Calculated properties

[HSE06 on r2SCAN geometries] non-crystalline In–Ga–Zn oxide with [In]:[Ga]:[Zn] = 2:1:2, O atom (bonded to 4 In at 2.10 to 2.29 Å), defect-free, melt-quenched sample 5 (remark: such values missed their lab check; a learned potential made the glass): quadrupole coupling C_Q of ¹⁷O = -3.01 MHz
[DFT-r2SCAN] non-crystalline Ga-Zn oxide of metal composition Ga:Zn = 2:1, O atom (bonded to 2 Ga and 1 Zn at 1.85 to 1.88 Å) (the higher in coupling of 2 such), defect-free, melt-quenched sample 8 (remark: such values missed their lab check; a learned potential made the glass): quadrupole coupling C_Q of ¹⁷O = 5.47 MHz, field-gradient asymmetry η = 0.43